First-principles data

AgZnF<sub>3</sub> (silver zinc fluoride) [R-3, No. 148]
functional: r²SCAN
density-of-states mass of conduction electrons: 0.47 mₑ
CB effective density of states at 300 K: 8.1e+18 cm^-3
hole mass: 5.3 mₑ
valence-band density-of-states effective mass: 13 mₑ
effective density of states at the valence band edge at 300 K: 1.2e+21 cm^-3
energy separation ΔE to the next valence band: 0.00 eV

Ag2AuGe [F-43m]
functional: r²SCAN
intraband plasma frequency: 5.75 eV
Fermi-surface rms average of v<sub>F</sub>: 10.8 ×10⁵ m/s
bulk resistivity × electron mean free path: 16.3 ×10⁻¹⁶ Ω m²